Compound; Symmetry; Functional; Remark; Highest phonon wavenumber at q = 0 (without LO–TO splitting) [cm⁻¹]
rhombohedral Ti₆Co₇; No. 166; DFT-PBEsol; without LO-TO splitting; 360